r2SCAN on HSE06 geometries predicts that the vacancy–S complex (Vac_Si–S_C) in 4H-SiC in P6_3mc (4H polytype, charge 0, spin 1, on the hexagonal site of C and the hexagonal site of Si, about Cs symmetry, nucleus: Si with 4 C at 1.82 to 1.92 Å, 3.69 Å from the atom with the most spin, mean of 2 alike) has a local spin population from Voronoi analysis of 0.006 electrons.